Computed values

1. InGaZnO4 (amorphous), In atom (bonded to 5 O at 2.06 to 2.28 Å), pristine, quenched model 1: LAK on r2SCAN geometries (remark: such values missed their lab check, which had only other elements; a learned potential made the glass) quadrupole coupling C_Q of ¹¹⁵In -172 MHz